First-principles data

bare m-HfO2(001) surface, surface Hf atom (bonded to 6 O, and to S of the adsorbate; 1.0 Å below the adsorbate-free surface's top heavy atom) beside reacted EtSH (split into C2H5S (on Hf) and H (on O)), coverage 0.95 per nm²
functional: PBEsol ΔSCF on r2SCAN+rVV10 geometries
remark: its lab check passed, but had no case like this; the surface is metastable, as it has a lower form; its calibration, in a metal, may not carry over; other products may be lower; less sure for a transition metal in a compound
core-level Hf 4f7/2 binding energy (from the vacuum level of the adsorbate-free surface, calibrated to one measured line): 21.90 eV